formula	space group	theory	formation energy from the elements [eV per atom]
SnFe3O5F3	Pm, No. 6	r2SCAN+U	-2.05
BaGe2NbN5	P21, No. 4	DFT-r2SCAN	-0.68